Crystal  Symmetry  Theory  Remark  Computed lowest direct bandgap [eV]
SmSCl  Pmmn, no. 59  vdW-DF-cx  4f levels left out  2.65